Computed values

[HSE06] Al₃As₂Sb [Pmn2₁], (100) slab, film 12.4 angstroms in thickness: surface energy = 0.69 J/m²
[SevenNet-l3i5 (machine-learned potential)] AlIn₄P₂Sb₃ [Cm], (010) slab, film 6.5 angstroms in thickness: surface energy = 0.41 J/m²
[LDA] Pt₃Zr₂Si₄ [Cmce], (110) slab, film 7.6 angstroms in thickness (remark: doubtful: it includes the strain energy of another functional's geometry): surface energy = 1.86 J/m²
[HSE06] SnPdAuAg [P3m1], (112̄0) slab, film 6.2 angstroms in thickness (remark: doubtful: it includes the strain energy of another functional's geometry): surface energy = 0.69 J/m²
[r2SCAN+SOC] Al₃RhMg₃Si₂ [P6̄2m], (101̄0) slab, film 11.6 angstroms in thickness (remark: doubtful: it includes the strain energy of another functional's geometry): surface energy = 1.00 J/m²
[HSE06] Y2PdGe [P21/m], (100) surface, 10.8 Å film (remark: doubtful: it includes the strain energy of another functional's geometry): surface energy = 0.94 J/m²
[r2SCAN] Al₂PdZr₂ [P4/mbm], (100) slab, film 9.7 angstroms in thickness: surface energy = 1.95 J/m²
[LDA] GeSiC [I4₁md], (100) slab, film 10.0 angstroms in thickness (remark: doubtful: it includes the strain energy of another functional's geometry): surface energy = 1.40 J/m²